aqueous cleavage of the B-O bond of B(OH)2-OSi(OH)3 (a cluster model of borosilicate glass) by NH2OH (by its O), 3 extra explicit H2O, [etchant] = 1 M, associative alternative to the lowest pathway found by ωB97M-V/C-PCM//B3LYP-D4 (remark: this method missed its lab check) → maximum Gibbs energy rise from the reactants or any minimum to a later transition state at 25 °C 71.1 kJ/mol
wet-etch step in which aqueous F⁻ with NH4⁺ cleaves the Si-Si bond of Si(SiH3)F2-SiH3 (cluster model of Si), 3 additional explicit water molecules, 1 M preassociated etchant, associative pathway by PBE0-D3(BJ)/SMD//B3LYP-D4 (remark: this method missed its lab check) → maximum Gibbs energy rise from the reactants or any minimum to a later transition state at 25 °C 69.6 kJ/mol, log10 of the Eyring rate constant per bond (s⁻¹) at 25 °C and 1 M preassociated etchant 0.6
aqueous oxidation of the Si-H bond of SiH(SiH3)2-H (a cluster model of silicon) by H2O2 with HF, concerted oxidation pathway, 3 extra explicit waters, 1 mol L⁻¹ pre-associated etchant by PBE0-D3(BJ)/SMD//B3LYP-D4 (remark: this method missed its lab check; B3LYP-D4 and ωB97M-V disagree, so the saddle may be misplaced) → maximum Gibbs energy rise from the reactants or any minimum to a later transition state at 25 °C 135.3 kJ/mol, log10 of the Eyring rate constant per bond (s⁻¹) at 25 °C and 1 M preassociated etchant -10.9
Si(NH2)2F-N(SiH3)2 + H3PO4 reaction in water (Si–N bond breaking, silicon nitride cluster model), associative pathway, 3 additional explicit waters, etchant concentration 1 mol/L by ωB97M-V/SMD//B3LYP-D4 (remark: this method missed its lab check; probably overstates the barrier, as another protonated group would leave first; ωB97M-V's Si-N barriers are far below those from measured etch rates) → maximum Gibbs energy rise from the reactants or any minimum to a later transition state at 25 °C 46.4 kJ/mol, log10 of the pseudo-first-order Eyring rate constant per bond in s⁻¹ at 25 °C and 1 mol/L etchant 4.7
reaction in water of the H2PO4⁻ anion with the silicon nitride model compound Si(OH)3-NHSiH3 to break the Si–N bond, associative pathway, 3 additional explicit waters, etchant concentration 1 mol/L by r2SCAN-D4/SMD//B3LYP-D4 (remark: this method missed its lab check; ωB97M-V's Si-N barriers are far below those from measured etch rates) → maximum Gibbs energy rise from the reactants or any minimum to a later transition state at 25 °C 57.0 kJ/mol, log10 of the pseudo-first-order Eyring rate constant per bond in s⁻¹ at 25 °C and 1 mol/L etchant 2.8
the aqueous oxidation of the Si-Si bond of SiF-Si across the dimer of a nine-atom cage cut from Si(100) and capped with H (a cluster model of silicon) by H2O2, 3 further explicit waters, etchant at 1 mol/L, multistep oxidation by PBE0-D3(BJ)/SMD//B3LYP-D4 (remark: this method missed its lab check) → maximum Gibbs energy rise from the reactants or any minimum to a later transition state at 25 °C 71.6 kJ/mol, log10 of the pseudo-first-order Eyring rate constant per bond in s⁻¹ at 25 °C and 1 mol/L etchant 0.3
the aqueous cleavage of the Si-N bond of Si(OH)3-NHSiH3 (a cluster model of silicon nitride) by HCl, 3 further explicit waters, etchant at 1 mol/L, its parts already together, an alternative to the lowest path found, direct path with no adduct by PBE0-D3(BJ)/SMD//B3LYP-D4 (remark: this method missed its lab check; ωB97M-V's Si-N barriers are far below those from measured etch rates) → maximum Gibbs energy rise from the reactants or any minimum to a later transition state at 25 °C 56.4 kJ/mol
aqueous oxidation of the Si-H bond of Si(SiH3)3-H (a cluster model of silicon) by H2O2 with H3O⁺, concerted oxidation pathway, 3 extra explicit waters, 1 mol L⁻¹ pre-associated etchant by ωB97M-V/C-PCM//B3LYP-D4 (remark: this method missed its lab check; probably too high, as this functional overestimates saddles with a long O-O bond) → maximum Gibbs energy rise from the reactants or any minimum to a later transition state at 25 °C 137.3 kJ/mol, log10 of the Eyring rate constant per bond (s⁻¹) at 25 °C and 1 M preassociated etchant -11.3
reaction of the silicon oxynitride model cluster Si(OSiH3)2(OH)-NHSiH3 with aqueous OH⁻ to break the Si–N bond, associative pathway, 3 additional explicit waters, etchant concentration 1 mol/L by r2SCAN-D4/SMD//B3LYP-D4 (remark: this method missed its lab check; ωB97M-V's Si-N barriers are far below those from measured etch rates) → maximum Gibbs energy rise from the reactants or any minimum to a later transition state at 25 °C 44.2 kJ/mol, log10 of the pseudo-first-order Eyring rate constant per bond in s⁻¹ at 25 °C and 1 mol/L etchant 5.1
aqueous cleavage of the Si-O bond of Si(CH3)(OH)2-OSiH3 (a cluster model of a low-k organosilicate) by water (helped by NH4⁺), 3 extra explicit H2O, [etchant] = 1 M, associative alternative to the lowest pathway found by ωB97M-V/SMD//B3LYP-D4 (remark: this method missed its lab check) → maximum Gibbs energy rise from the reactants or any minimum to a later transition state at 25 °C 123.0 kJ/mol
breaking in water of the tantalum–oxygen bond of TaO(OH)2-OTaO(OH)2, a cluster mimicking Ta2O5, by NH2OH binding through its own oxygen, microsolvated by 3 additional H2O, etchant at 1 M, associative route (new group binds the metal first), not the lowest identified by PBE0-D3(BJ)/SMD//B3LYP-D4 (remark: this method missed its lab check; the metal has fewer neighbors than in many solids, so may react far more easily than its film; the metal may hold too few waters; ωB97M-V's barriers on metals are below measured ones; forms with a further bridge, which can be much lower, were left out) → maximum Gibbs energy rise from the reactants or any minimum to a later transition state at 25 °C 51.0 kJ/mol
aqueous cleavage of the Si-H bond of Si(OSiH3)(SiH3)(OH)-H (a cluster model of silicon with oxygen) by HF, 3 extra explicit H2O, [etchant] = 1 M, associative alternative to the lowest pathway found by LC-ωPBE-D3(BJ)/SMD//B3LYP-D4 (remark: this method missed its lab check) → maximum Gibbs energy rise from the reactants or any minimum to a later transition state at 25 °C 74.9 kJ/mol
aqueous cleavage of the Si-O bond of Si(OH)2-O in the ring Si(OH)2O(Si(OH)2O) (a cluster model of strained SiO2) by HF with H3O⁺, 3 additional explicit water molecules, 1 M preassociated etchant, associative pathway by r2SCAN-D4/SMD//B3LYP-D4 (remark: this method missed its lab check) → maximum Gibbs energy rise from the reactants or any minimum to a later transition state at 25 °C 28.7 kJ/mol, log10 of the Eyring rate constant per bond (s⁻¹) at 25 °C and 1 M preassociated etchant 7.8
the aqueous cleavage of the Si-O bond of Si(C3H7)(OH)2-OSiH3 (a cluster model of a low-k film or a silane's monolayer) by water, 3 further explicit waters, in pure water, an alternative to the lowest path found, associative path by ωB97M-V/C-PCM//B3LYP-D4 (remark: this method missed its lab check) → maximum Gibbs energy rise from the reactants or any minimum to a later transition state at 25 °C 124.2 kJ/mol
the aqueous cleavage of the Ga-As bond of GaCl2(H2O)-AsH2 (a cluster model of GaAs) by HCl, 3 further explicit waters, etchant at 1 mol/L, its parts already together, a path on which the metal first binds the new group by r2SCAN-D4/SMD//B3LYP-D4 (remark: this method missed its lab check; the metal has fewer neighbors than in many solids, so may react far more easily than its film; the metal may hold too few waters; ωB97M-V's barriers on metals are below measured ones) → maximum Gibbs energy rise from the reactants or any minimum to a later transition state at 25 °C 43.6 kJ/mol, log10 of the Eyring rate constant per bond (s⁻¹) at 25 °C and 1 M preassociated etchant 5.2
the aqueous cleavage of the Si-Ge bond of Si(GeH3)(OH)2-GeH3 (a cluster model of SiGe) by water (helped by HF), 3 further explicit waters, etchant at 1 mol/L, an alternative to the lowest path found, associative path by LC-ωPBE-D3(BJ)/SMD//B3LYP-D4 (remark: this method missed its lab check; ωB97M-V's barriers for Ge and SiGe are far above those from measured etch rates) → maximum Gibbs energy rise from the reactants or any minimum to a later transition state at 25 °C 105.6 kJ/mol
Si–H bond cleavage in the silicon cluster model Si(SiH3)F2-H by OH⁻ in aqueous solution, associative pathway, 3 additional explicit waters, etchant concentration 1 mol/L by ωB97M-V/SMD//B3LYP-D4 (remark: this method missed its lab check) → maximum Gibbs energy rise from the reactants or any minimum to a later transition state at 25 °C 77.8 kJ/mol, log10 of the pseudo-first-order Eyring rate constant per bond in s⁻¹ at 25 °C and 1 mol/L etchant -0.8
cleavage of the Si–O bond by NH3 in water for the Si(OSiH3)(OH)2-OSiH3 cluster model of SiO2, 3 extra explicit H2O, [etchant] = 1 M, associative alternative to the lowest pathway found by PBE0-D3(BJ)/SMD//B3LYP-D4 (remark: this method missed its lab check) → maximum Gibbs energy rise from the reactants or any minimum to a later transition state at 25 °C 115.6 kJ/mol
Si–O bond cleavage by aqueous HF2⁻ at SiF2-O in the SiF2O(SiH2O)2 ring (a cluster model of strained SiO2), second alternative to the lowest reaction path found, via an associative mechanism, 3 extra explicit waters, c(etchant) = 1 mol/L by ωB97M-V/SMD//B3LYP-D4 (remark: this method missed its lab check) → maximum Gibbs energy rise from the reactants or any minimum to a later transition state at 25 °C 18.1 kJ/mol
reaction in water of the H2PO4⁻ anion with the silicon nitride model compound Si(NHSiH3)3-NH2 to break the Si–N bond, associative pathway, 3 additional explicit waters, etchant concentration 1 mol/L by ωB97M-V/SMD//B3LYP-D4 (remark: this method missed its lab check; ωB97M-V's Si-N barriers are far below those from measured etch rates) → maximum Gibbs energy rise from the reactants or any minimum to a later transition state at 25 °C 36.9 kJ/mol, log10 of the pseudo-first-order Eyring rate constant per bond in s⁻¹ at 25 °C and 1 mol/L etchant 6.3, log_10 of the per-bond second-order Eyring rate constant (M⁻¹ s⁻¹) at 25 °C in the dilute limit 6.3
aqueous cleavage of the Ge-Ge bond of Ge(OGeH3)3-GeH3 (a cluster model of germanium under its native oxide) by water, neat H₂O, associative path, 3 added explicit H₂O by r2SCAN-D4/SMD//B3LYP-D4 (remark: this method missed its lab check; ωB97M-V's barriers for Ge and SiGe are far above those from measured etch rates) → maximum Gibbs energy rise from the reactants or any minimum to a later transition state at 25 °C 142.5 kJ/mol, decadic logarithm of the Eyring–Polanyi rate per bond in s⁻¹ at 25 °C in neat water -12.2
the aqueous cleavage of the Sn-O bond of Sn(OH)3-OZn(OH)(H2O)2 (a cluster model of an oxide of In, Ga, Zn or Sn, such as IGZO or ITO) by H2O2 (keeping its O-O bond), 3 further explicit waters, etchant at 1 mol/L, a path on which the metal first binds the new group by LC-ωPBE-D3(BJ)/SMD//B3LYP-D4 (remark: this method missed its lab check; another path, with a much lower barrier, may be taken instead; the metal has fewer neighbors than in many solids, so may react far more easily than its film; the metal may hold too few waters; ωB97M-V's barriers on metals are below measured ones; forms with a further bridge, which can be much lower, were left out) → maximum Gibbs energy rise from the reactants or any minimum to a later transition state at 25 °C 54.5 kJ/mol, log10 of the pseudo-first-order Eyring rate constant per bond in s⁻¹ at 25 °C and 1 mol/L etchant 3.2
Si–O bond breaking in Si(OH)3-OZr(OH)3 (a cluster representing zirconium silicate) via H3O⁺-assisted hydrolysis in water, associative pathway, 3 additional explicit waters, etchant concentration 1 mol/L by ωB97M-V/C-PCM//B3LYP-D4 (remark: this method missed its lab check; the metal has fewer neighbors than in many solids, so may react far more easily than its film; the metal may hold too few waters; forms with a further bridge, which can be much lower, were left out) → maximum Gibbs energy rise from the reactants or any minimum to a later transition state at 25 °C 77.7 kJ/mol, log10 of the pseudo-first-order Eyring rate constant per bond in s⁻¹ at 25 °C and 1 mol/L etchant -0.8
the aqueous cleavage of the Si-O bond of Si(OSiH3)F2-OSiH3 (a cluster model of SiO2) by two HF, 3 further explicit waters, etchant at 1 mol/L, its parts already together, associative path by r2SCAN-D4/SMD//B3LYP-D4 (remark: this method missed its lab check) → maximum Gibbs energy rise from the reactants or any minimum to a later transition state at 25 °C 48.3 kJ/mol, log10 of the Eyring rate constant per bond (s⁻¹) at 25 °C and 1 M preassociated etchant 4.3
oxidation of the Ge–H bond in the Ge cluster model GeH(GeH3)2-H by H2O2 in aqueous solution, 1 further explicit water, etchant at 1 mol/L, one-step oxidation by ωB97M-V/SMD//B3LYP-D4 (remark: this method missed its lab check; B3LYP-D4 and ωB97M-V disagree, so the saddle may be misplaced; probably too high, as this functional overestimates saddles with a long O-O bond; ωB97M-V's barriers for Ge and SiGe are far above those from measured etch rates) → maximum Gibbs energy rise from the reactants or any minimum to a later transition state at 25 °C 163.4 kJ/mol, log10 of the pseudo-first-order Eyring rate constant per bond in s⁻¹ at 25 °C and 1 mol/L etchant -15.8, log_10 of the per-bond second-order Eyring rate constant (M⁻¹ s⁻¹) at 25 °C in the dilute limit -15.8
aqueous-phase scission of the Si-C linkage by HF in the SiF3-CH3 cluster representing a low-κ SiCOH dielectric, 1 further explicit water, etchant at 1 mol/L, associative path by ωB97M-V/SMD//B3LYP-D4 (remark: this method missed its lab check) → maximum Gibbs energy rise from the reactants or any minimum to a later transition state at 25 °C 145.9 kJ/mol, log10 of the pseudo-first-order Eyring rate constant per bond in s⁻¹ at 25 °C and 1 mol/L etchant -12.8, log_10 of the per-bond second-order Eyring rate constant (M⁻¹ s⁻¹) at 25 °C in the dilute limit -12.8
aqueous-phase Si-H cleavage reaction between H3PO4 and the SiH(SiH3)2-H cluster representing silicon, adduct-free direct pathway, 1 M etchant, 3 added explicit waters by DLPNO-CCSD(T)/CBS//B3LYP-D4 plus ωB97M-V/SMD solvation (remark: this method missed its lab check) → maximum Gibbs energy rise from the reactants or any minimum to a later transition state at 25 °C 127.9 kJ/mol, log10 of the pseudo-first-order Eyring rate constant per bond in s⁻¹ at 25 °C and 1 mol/L etchant -9.6
HF-induced Si–Si bond scission in the silicon model cluster Si(OH)2F–SiH3 in the aqueous phase, 3 extra explicit H2O, [etchant] = 1 M, associative alternative to the lowest pathway found by ωB97M-V/C-PCM//B3LYP-D4 (remark: this method missed its lab check) → maximum Gibbs energy rise from the reactants or any minimum to a later transition state at 25 °C 100.5 kJ/mol
the aqueous cleavage of the Si-N bond of Si(OH)3-NHSiH3 (a cluster model of silicon nitride) by H2O2 (keeping its O-O bond), 3 further explicit waters, etchant at 1 mol/L, an alternative to the lowest path found, associative path by LC-ωPBE-D3(BJ)/SMD//B3LYP-D4 (remark: this method missed its lab check; ωB97M-V's Si-N barriers are far below those from measured etch rates) → maximum Gibbs energy rise from the reactants or any minimum to a later transition state at 25 °C 102.1 kJ/mol
Ge–Si hydrolysis (cluster: GeH2(OH)-SiH3, model for: SiGe, reagent and solvent: water), alternative direct route with no adduct rather than the lowest route found, in neat water with 3 additional explicit waters by DLPNO-CCSD(T)/CBS//B3LYP-D4 plus ωB97M-V/SMD solvation (remark: this method missed its lab check; ωB97M-V's barriers for Ge and SiGe are far above those from measured etch rates) → maximum Gibbs energy rise from the reactants or any minimum to a later transition state at 25 °C 183.7 kJ/mol
acid-mediated hydrolysis of the silicon–chlorine bond by aqueous H3O⁺ on a halogen-etched silicon surface modeled as a SiH(SiH3)2–Cl cluster, adduct-free direct pathway, 1 M etchant, 3 added explicit waters by PBE0-D3(BJ)/SMD//B3LYP-D4 (remark: this method missed its lab check; probably too high, as the hydronium must stay beside the bond) → maximum Gibbs energy rise from the reactants or any minimum to a later transition state at 25 °C 107.9 kJ/mol, log10 of the pseudo-first-order Eyring rate constant per bond in s⁻¹ at 25 °C and 1 mol/L etchant -6.1
the aqueous cleavage of the Si-O bond of Si(NH2)2(OH)-OSiH3 (a cluster model of silicon oxynitride) by F⁻, 3 further explicit waters, etchant at 1 mol/L, associative path by ωB97M-V/C-PCM//B3LYP-D4 (remark: this method missed its lab check) → maximum Gibbs energy rise from the reactants or any minimum to a later transition state at 25 °C 65.3 kJ/mol, log10 of the pseudo-first-order Eyring rate constant per bond in s⁻¹ at 25 °C and 1 mol/L etchant 1.4